Calculated properties

transition-state theory on optB88-vdW//r²SCAN+rVV10 predicts that the reaction Hf(OiPr)4 → C12H27HfO4* + H* (by C-H scission; Hf(OiPr)4 = tetraisopropoxohafnium) at a full inhibitor layer of butanethiol (bound by BuSH → C4H9S* + ½ H2; 6.1 per nm²), less one molecule per cell, on clean W(110) (at a gas pressure of 10 Pa, in a 1.48 nm² simulation cell) (remark: not checked against measurements; the reference layer relaxed to a lower form; with estimated vibrations) has an Arrhenius Ea of the reaction from the adsorbed state at 250 °C of 1.31 eV, a common logarithm of the forward reaction rate coefficient (per second, from the adsorbed state) at 250 °C of -3.0, a log10 of the backward rate constant (s⁻¹) at 250 °C of 9.1 and a lg of the reactive collision probability at the surface at 250 °C of -13.8.
transition-state theory on optB88-vdW//r²SCAN+rVV10 predicts that HfCl4 adsorbed on a full inhibitor layer of phenylphosphonic acid (bound by PhPO3H2 + OH* → PC6H6O3* + H2O; 3.4 per nm²) on a-SiO₂ with a surface OH coverage of 4.1 per nm² (surface cell area 1.45 nm²) (remark: not checked against measurements; one patch of a glass that a learned potential made; the slab has a lower form; with estimated vibrations) has an Arrhenius E_des for intact molecular desorption at 250 °C of 1.51 eV, a log10 of the rate coefficient for molecular desorption in s⁻¹ at 150 °C of 0.0, a log10 of the rate coefficient for molecular desorption in s⁻¹ at 250 °C of 3.4 and a log10 of the rate coefficient for molecular desorption in s⁻¹ at 350 °C of 5.8.
RPBE//r²SCAN+rVV10 gives the reaction Ru(chd)(CO)2* + H2 → RuH(chd)(CO)2* + H* (with that H on an atom that held the fragment) on TiN(111), with a full layer of O in the places of the next N, and H on one O in three, carrying the product of Ru(chd)(CO)3 → Ru(chd)(CO)2* + CO (surface cell area 0.93 nm²) (remark: not checked against measurements) an activation barrier from the adsorbed state of 0.19 eV, a ΔE‡ relative to the separated reactants of 0.19 eV and a greatest barrier out of a local minimum on the reaction path of 0.69 eV.
RPBE//r²SCAN+rVV10 gives an inhibitor layer of trimethoxy(propyl)silane (bound by Si(nPr)(OMe)3 → SiC6H15O3* + ½ H2) on distorted cubic TaN(100), bare (surface cell area 1.54 nm²) (remark: r2SCAN+rVV10 missed its lab check on layers' densities and losses; its electronic state is in doubt) an areal density at saturation (limit: no sites left, or further molecules bound more than 1.8 eV less strongly than the first) of 1.3 molecules per nm².
transition-state theory on optB88-vdW//r²SCAN+rVV10 gives the reaction C8H17S* + H2 → OctSH + H* at a full inhibitor layer of 1-octanethiol (bound by OctSH + OH* → C8H17S* + H2O; 4.5 per nm²) on a-Al₂O₃ with a surface OH coverage of 7.2 per nm² (at a gas pressure of 10 Pa, in a 1.11 nm² simulation cell) (remark: r2SCAN+rVV10 missed its lab check on layers' densities and losses; one patch of a glass that a learned potential made; the slab has a lower form) an Arrhenius Ea of the reaction from the adsorbed state at 250 °C of 1.47 eV, a common logarithm of the forward reaction rate coefficient (per second, from the adsorbed state) at 250 °C of -2.7, a log10 of the backward rate constant (s⁻¹) at 250 °C of 6.0, an Arrhenius activation energy for desorption of the gaseous product at 250 °C of 1.22 eV, a log10[k_des(product) (s⁻¹)] at 250 °C of 7.6 and a lg of the reactive collision probability at the surface at 250 °C of -16.8.
transition-state theory on optB88-vdW//r²SCAN+rVV10 gives the reaction N-H* + MoCp2H2 → N-MoH(C5H5)2* + H2 (MoCp2H2 = bis(cyclopentadienyl)dihydridomolybdenum) at a full inhibitor layer of acetic acid (bound by AcOH + NH2* → C2H3O2* + NH3; 4.3 per nm²), less one molecule per cell, on amorphous Si₃N₄ surface with 4.3 NH₂ nm⁻² and 4.3 NH nm⁻² (at a gas pressure of 10 Pa, in a 1.16 nm² simulation cell) (remark: not checked against measurements; a structure isn't fully relaxed; from a constrained structure, not a true saddle; its edge-sharing tetrahedra may be unusually reactive; one patch of a glass that a learned potential made; the slab has a lower form; with estimated vibrations) a common logarithm of the forward reaction rate coefficient (per second, from the adsorbed state) at 250 °C of -18.9.
transition-state theory on HSE06-D3(BJ)//r²SCAN+rVV10 predicts that the reaction MoO2Br* + H2 → MoHO2* + HBr on amorphous MoO3 with 4.1 OH per nm² (a model of molybdenum's native oxide), carrying the product of O-H* + MoO2Br2 → O-MoO2Br* + HBr (1.46 nm² cell, gas at 10 Pa) (remark: not checked against measurements; one patch of a glass that a learned potential made; the precursor's own reaction is doubtful) has a log10 of the net rate per site in s⁻¹ at 150 °C, ignoring competing reactions of -11.8, a log10 of the net rate per site in s⁻¹ at 250 °C, ignoring competing reactions of -9.1, a log10 of the net rate per site in s⁻¹ at 350 °C, ignoring competing reactions of -7.3 and a log10 of the net rate per site in s⁻¹ at 450 °C, ignoring competing reactions of -5.9.
transition-state theory on r²SCAN+rVV10 gives the reaction [C6H5N]H* + Hf(NMe2)4 → [C6H5N]Hf(NMe2)3* + HNMe2 (Hf(NMe2)4 = tetrakis(dimethylamido)hafnium) at a full inhibitor layer of aniline (bound by aniline → C6H6N* + H*; 1.7 per nm²) on bare amorphous HfO2 (1.19 nm² cell, gas at 10 Pa) (remark: not checked against measurements; one patch of a glass that a learned potential made; with estimated vibrations) an Arrhenius Ea of the reaction from the adsorbed state at 250 °C of 2.02 eV, a log10 of the attempt frequency for reaction from the adsorbed state in s⁻¹ at 250 °C of 13.1, a common logarithm of the forward reaction rate coefficient (per second, from the adsorbed state) at 250 °C of -6.4, a log10 of the backward rate constant (s⁻¹) at 250 °C of 4.8 and a lg of the reactive collision probability at the surface at 250 °C of -13.0.
transition-state theory on r²SCAN+rVV10 gives the reaction Ru(acac)2(CO)2 → Ru(acac)(CO)2* + acac* (opening one of the surface's Si-Si bonds; Ru(acac)2(CO)2 = bis(acetylacetonato)dicarbonylruthenium) on Si(100)-(2×1), with one H on each dimer atom (2.36 nm² cell, gas at 10 Pa) (remark: this method missed its lab check on sticking probabilities; a higher saddle may lie on the way; a lower path may exist; other bonds change too; the product can fall back, so it assumes a further step that takes 1 s; the saddle may be that of another motion; with estimated vibrations) a log10 of the net rate per site in s⁻¹ at 150 °C, ignoring competing reactions of -20.6, a log10 of the net rate per site in s⁻¹ at 250 °C, ignoring competing reactions of -19.5, a log10 of the net rate per site in s⁻¹ at 350 °C, ignoring competing reactions of -18.8 and a log10 of the net rate per site in s⁻¹ at 450 °C, ignoring competing reactions of -18.2.
r²SCAN+rVV10 predicts that the reaction Cu(hfac)2 → Cu(hfac)* + hfac* (Cu(hfac)2 = bis(hexafluoroacetylacetonato)copper) at a full inhibitor layer of aniline (bound by aniline → C6H6N* + ½ H2; 1.9 per nm²) on clean Ru(0001) (surface cell area 1.57 nm²) (remark: not checked against measurements; from a constrained structure, not a true saddle) has a ΔE‡ relative to the separated reactants of -2.52 eV and an increase in TS energy caused by the inhibitor, relative to the uninhibited surface, each at its best site of 2.00 eV.
transition-state theory on r²SCAN+rVV10 gives the reaction [C4H9S]* + Ru(C6H6)(chd) → [C4H9S]Ru(C6H6)* + chd (Ru(C6H6)(chd) = (benzene)(1,3-cyclohexadiene)ruthenium) at a full inhibitor layer of butanethiol (bound by BuSH → C4H9S* + ½ H2; 6.1 per nm²), less one molecule per cell, on clean Cu(111) (at a gas pressure of 10 Pa, in a 1.48 nm² simulation cell) (remark: not checked against measurements; from a constrained structure, not a true saddle; its electronic state is in doubt; the final products' energy is unknown; with estimated vibrations) a log10 of the net rate per site in s⁻¹ at 150 °C, ignoring competing reactions of -43.8, a log10 of the net rate per site in s⁻¹ at 250 °C, ignoring competing reactions of -35.6 and a log10 of the net rate per site in s⁻¹ at 350 °C, ignoring competing reactions of -29.9.
transition-state theory on optB88-vdW//r²SCAN+rVV10 gives the reaction O-H* + Mo(cht)(CO)3 → O-Mo(CO)3(cht·H)* (Mo(cht)(CO)3 = tricarbonyl(cycloheptatriene)molybdenum) on wurtzite-structure (B4) CoO(0001) with 5.7 bridging OH per nm², standing in for the native oxide of cobalt (at a gas pressure of 10 Pa, in a 1.40 nm² simulation cell) (remark: r2SCAN+rVV10 missed its lab check on sticking probabilities; includes a rearrangement of the surface; the adsorbed molecule has a nearly broken bond; this method nearly closes the oxide's gap; with estimated vibrations) a common logarithm of the forward reaction rate coefficient (per second, from the adsorbed state) at 250 °C of -1.4.
r²SCAN+rVV10 gives HfCl4 adsorbed on a full inhibitor layer of (dimethylamino)trimethylsilane (bound by SiMe3(NMe2) + H* → SiC3H9* + C2H7N; 2.8 per nm²) on wurtzite-phase ZnO(0001) hydroxylated to a coverage of 5.6 bridge-bonded OH per nm² (surface cell area 1.44 nm²) (remark: not checked against measurements; it binds more strongly between the inhibitors; the polar slab has an unscreened field) an adsorption energy of the intact molecule, negative when bound of -0.33 eV.
transition-state theory on rev-vdW-DF2//r²SCAN+rVV10 gives the reaction O-H* + Ru(EtCp)2 → O-Ru(EtCp)* + EtCpH (Ru(EtCp)2 = bis(ethylcyclopentadienyl)ruthenium) at a full inhibitor layer of butylphosphonic acid (bound by BuPO3H2 + OH* → PC4H10O3* + H2O; 3.8 per nm²), less one molecule per cell, on disordered RuO₂/Ru(0001) with 3.8 OH nm⁻², a stand-in for ruthenium's native oxide (at a gas pressure of 10 Pa, in a 1.57 nm² simulation cell) (remark: not checked against measurements; from a constrained structure, not a true saddle; its electronic state is in doubt; one patch of a glass that a learned potential made; the reference layer relaxed to a lower form; with estimated vibrations) a common logarithm of the forward reaction rate coefficient (per second, from the adsorbed state) at 250 °C of -38.8.
transition-state theory on rev-vdW-DF2//r²SCAN+rVV10 gives RuO4 adsorbed on Si0.5Ge0.5(100), with OH on each dimer's Si and H on its Ge, on alternate sides of the row (1.22 nm² cell, gas at 10 Pa) (remark: not checked against measurements; a lower, reacted state exists; an electron probably moves on adsorption; one random arrangement of the alloy) a base-10 logarithm of the equilibrium fractional coverage of the intact adsorbate at 250 °C, without reactions of -5.3.
optB88-vdW//r²SCAN+rVV10 gives the reaction Si-H* + Hf(NEtMe)4 → Si-NEtMe* + HfH(NEtMe)3 (Hf(NEtMe)4 = tetrakis(ethylmethylamido)hafnium) on H-terminated 4H-SiC(0001) (one H per surface Si atom) (surface cell area 1.56 nm²) (remark: not checked against measurements; on the hexagonally stacked one of this polytype's two terraces; the gaseous product is hardly bound there) a reaction energy with the products still adsorbed, referenced to the separated reactants of 1.64 eV.
transition-state theory on optB88-vdW//r²SCAN+rVV10 predicts that the reaction MoO2Cl2 → MoO2Cl* + Cl* at a full inhibitor layer of phenylphosphonic acid (bound by PhPO3H2 → PC6H6O3* + ½ H2; 2.0 per nm²), less one molecule per cell, on bare Mo(110) (1.54 nm² cell, gas at 10 Pa) (remark: not checked against measurements; an upper limit; with estimated vibrations) has a lg of the reactive collision probability at the surface at 400 °C of 0.0.
transition-state theory on optB88-vdW//r²SCAN+rVV10 gives the reaction Hf(NMe2)4 → Hf(NMe2)3* + NMe2* (with further changes of bonds; Hf(NMe2)4 = tetrakis(dimethylamido)hafnium) on bare NiSi(010), in the setting Pnma, whose b is the shortest axis (1.13 nm² cell, gas at 10 Pa) (remark: r2SCAN+rVV10 missed its lab check on sticking probabilities; a lower path may exist; crowded by its periodic images; other bonds change too; the product can fall back, so it assumes a further step that takes 1 s; the slab has a lower form) a log10 of the net rate per site in s⁻¹ at 150 °C, ignoring competing reactions of 0.2, a log10 of the net rate per site in s⁻¹ at 250 °C, ignoring competing reactions of 2.2, a log10 of the net rate per site in s⁻¹ at 350 °C, ignoring competing reactions of 1.9 and a log10 of the net rate per site in s⁻¹ at 450 °C, ignoring competing reactions of 1.5.